First-principles data

Ta3VO10 (No. 6); PBE; volume 13.7 Å³/atom
ZnGeN2 (zinc germanium nitride) (No. 166); PBEsol; hole mass (harmonic mean over directions) 0.621 m_e
In2TeSe (No. 160); PBE+D3(BJ); energy of formation -0.36 eV/atom
Ba2HfZrO6 (No. 225); LDA; energy of formation -3.75 eV/atom
Nb4CN3 (No. 38), P-6m2 site ordering; BLYP; density of states within about 0.4 eV of the Fermi level 0.339 states/eV per atom
CuSeO4 (copper selenate) (No. 63); RPBE; net moment 0.17 μB/atom
cubic Laves phase CaPd2; LDA; energy of formation -0.73 eV/atom
InGa2N3 (P3m1); GW (G0W0 from PBE); theoretical band gap 1.23 eV
Sb2Te3 (antimony(III) telluride), two-dimensional (2D) nanosheet, ε_biax = -3% in plane; PBE; energy relative to the unstrained cell 15.29 meV/atom; mean in-plane stress, positive in tension -2.542 N/m
Si5Ge2Sn3 (No. 8), +3% isotropic strain within the (001) plane; GFN1-xTB (tight binding); energy relative to the unstrained cell 13.63 meV/atom; mean in-plane stress, positive in tension 2.821 GPa
ZrGeO4 (zirconium germanate) (No. 125); vdW-DF-cx; theoretical band gap 3.59 eV
beta-sodium hydrogen sulfate; r2SCAN; shortest distance from H to its first shell of neighbours 1.004 Å; longest distance from H to its first shell of neighbours 1.004 Å